When the (20-1) surface of Nb12O29 (C2/m) (ending in O (out of NbO) over Nb (out of NbO2), 2 O (out of NbO2), Nb (out of NbO) and 2 O) is calculated with r2SCAN meta-GGA, the E_vac − E_F is 3.50 eV.

We ran r2SCAN with HSE06 band edges on O vacancy in Ca2LaNbO6 (Pc) (site 2a at 0.39 0.43 0.19) (remark: further charges may be stable) and found that its zero-phonon line for hole capture in charge state +1 is 3.54 eV, its lattice reorganization energy λ (h⁺ capture, initial q = +1) is 0.98 eV, its average phonon energy ⟨ħω⟩ for hole trapping at a defect of charge +1 is 51 meV, its classical activation energy for non-radiative capture of a hole by the defect with charge +1 is 1.69 eV, its luminescence band maximum for radiative capture of a hole by the defect with charge +1 is 2.57 eV and its spectral width of the emission at T = 300 K (h⁺ capture, initial q = +1) is 0.60 eV.

When a (021)-oriented surface of CdTmCsTe3 (Cmcm, #63) (terminated by a half layer of Tm over Te) is calculated with r2SCAN+rVV10 (remark: 4f levels left out), the energy of the lowest unoccupied surface state below the CBM is 0.18 eV and the tensile surface stress τ averaged over in-plane directions is 0.0 N/m.

When a (010)-oriented surface of ordered NiGe0.5Si0.5 (Pmc21, #26) (terminated by Si over Ni and, on the other side, terminated by Ge over Ni) is calculated with r2SCAN meta-GGA, the surface energy averaged over both terminations is 1.62 J m⁻² and the half the trace of the mean surface stress tensor (tensile positive) is 0.8 N/m.

We ran r2SCAN meta-GGA on a (10-11)-oriented surface of InLaBa3O6 (R-3c, #167) (terminated by a half layer of BaLa over O) and found that its specific surface energy is 1.10 J m⁻².

We ran r2SCAN meta-GGA on a (001)-oriented surface of α-W2La2O9 (terminated by O over O and O) and found that its displacement of surface oxygen atoms away from the middle of the slab is 0.06 Å.

When a (0001)-oriented surface of ordered WSe1.5S0.5 (P-6m2, #187) (terminated by Se over W, Se and S, from the bulk band edges) is calculated with HSE06 hybrid DFT, the valence band maximum below the vacuum level is 5.26 eV.

We ran r2SCAN with HSE06 band edges on C on P's site in CaIr2P2 (P3221) (in the growth that favours it most) and found that its defect formation energy at mid-gap is 1.41 eV.